Calculated properties

Within DFT-PBEsol, W5Ti4 in No. 164 (-1% biaxial strain in the (10-10) plane) is found to have an electronic density of states near the Fermi level (within about 0.2 eV) of 1.292 states/eV per atom, an elastic strain energy of 2.563 meV atom⁻¹ and an average in-plane normal stress (+ tensile, − compressive) of -2.874 GPa.